{"compound": "Y2Pd4CuGa3", "space_group": "C222", "system": "Ag substituting for Pd (site 2 of 3), 1 in 12", "method": "TM", "remark": "doubtful: it includes the strain energy of another functional's geometry", "substitution energy [eV]": 1.2}
{"compound": "La2Zn3Al6", "space_group": "P31m", "system": "Zr substituting for La, 1 in 6", "method": "PET-MAD-S 1.6 (machine-learned potential)", "substitution energy [eV]": 1.4}
{"compound": "tetragonal CrNbCN", "space_group": "P4/mmm, No. 123", "system": "oxygen-for-nitrogen substitution (O_N), 1 in 8", "method": "r2SCAN+rVV10", "substitution energy [eV]": -1.9}
{"compound": "monoclinic In2Ga2AlN5", "space_group": "Cm, No. 8", "system": "carbon-for-nitrogen substitution (C_N) (next to 2 Ga and 2 In), 1 in 25", "method": "GGA-PBEsol", "substitution energy [eV]": 3.4}